DFT results

## FeIr4Zn, (110) slab, approximately 8 Å thick, with Mn on the outermost Fe sites
LDA results
density of states N(E) averaged over approximately EF ± 0.2 eV: 1.165 states/eV per atom
spin polarization near EF: 5.20 %
maximum atom-resolved spin moment: 3.257 Bohr magnetons

## LaCo2Ga5(100) in Immm, 7.9 Å thick
r²SCAN+rVV10 results
density of states N(E) averaged over approximately EF ± 0.2 eV: 0.731 states/eV per atom

## Ca2RuZn6 in P-3m1
HSE06 results
density of states N(E) averaged over approximately EF ± 0.2 eV: 0.344 states/eV per atom

## LaRuNAs in P4/nmm, (100) surface, 6.1 Å film
r²SCAN+SOC results
density of states N(E) averaged over approximately EF ± 0.2 eV: 0.480 states/eV per atom

## phi-AgIn2
PBEsol results
density of states N(E) averaged over approximately EF ± 0.2 eV: 0.399 states/eV per atom

## Ti2Pt(100) in I4/mmm, 6.3 Å thick
PBEsol results
density of states N(E) averaged over approximately EF ± 0.2 eV: 1.202 states/eV per atom

## AuBi, (110) slab, approximately 10 Å thick, with Pd on the outermost Au sites
PBEsol results
density of states N(E) averaged over approximately EF ± 0.2 eV: 0.666 states/eV per atom

## TiCo4Ge6(100) in I-42m, 9.1 Å thick
PBEsol results
density of states N(E) averaged over approximately EF ± 0.2 eV: 0.743 states/eV per atom
spin polarization near EF: -14.29 %
maximum atom-resolved spin moment: 0.771 Bohr magnetons

## Hf2IrSi2(100) in P4/mbm, 12.4 Å thick
HSE06 results
density of states N(E) averaged over approximately EF ± 0.2 eV: 0.243 states/eV per atom

## Hf3Zr3GaBi2(10-10) in P-62m, 19.7 Å thick
r2SCAN results
density of states N(E) averaged over approximately EF ± 0.2 eV: 0.715 states/eV per atom

## Cr2Rh2C(10-11) in R-3m, 4.7 Å thick
PBEsol results
density of states N(E) averaged over approximately EF ± 0.2 eV: 0.959 states/eV per atom
spin polarization near EF: 19.43 %
maximum atom-resolved spin moment: 0.984 Bohr magnetons

## CaNiSi3(100) in I4mm, 8.1 Å thick
BLYP results
density of states N(E) averaged over approximately EF ± 0.2 eV: 0.414 states/eV per atom